Calculated properties

Within r²SCAN, Cs2Zn(SO4)2·6H2O [P21/c] is found to have an energy separation ΔE to the next valence band of 0.00 eV.
Within r²SCAN, monoclinic K$_3$NdV$_2$O$_8$ [P2$_1$/m] is found to have an energy separation ΔE to the next valence band of 0.00 eV.